DFT results

compound; system; theory; remark; result
cubic CeO₂; Ba_Ce, dopant-favourable growth limit, (Δμ_Ba, Δμ_Ce) = (-4.87, -8.97) eV with respect to the elements; r2SCAN with HSE06 band edges; not checked against measurements; formation energy with Fermi level at valence band top (charge +1) 2.84 eV
reaction Co(tmeda)Cl2(g) + 3 Al(C2H5)3(g) → CoAl(s) + 2 AlCl(g) + 11 C2H4(g) + 2 HCN(g) + 15/2 H2(g); tmeda: tetramethylethylenediamine; ωB97M-V with measured sublimation enthalpies and rev-vdW-DF2's formation energy of the solid; this method missed its lab check; reaction enthalpy at 298 K 12.72 eV
individual nitrogen adatom on the surface of monolayer 1T-SnS₂; -; r2SCAN+rVV10; -; "distance to the nearest S atom (at the easiest hop's saddle) 1.54 Å; height above the clean surface's outermost atom (at the easiest hop's saddle) 1.26 Å; Bader charge (at the easiest hop's saddle) -1.03 e; magnitude of its Hirshfeld spin moment (at the easiest hop's saddle) 0.68 μB"
cubic SrTiO₃; Er_Sr; DD-RSH-CAM + a hydrogenic model with r2SCAN's band mass; "this method missed its lab check; 4f levels left out"; "transition level above valence band (+1/0) 4.27 eV; transition level below conduction band (+1/0) 0.00 eV"